crystal & symmetry & case & theory & surface energy [J/m²] \\
\hline
ordered GeSe₀.₂S₀.₈ & C2/m & (111̄) face & r2SCAN+rVV10 & 0.30 \\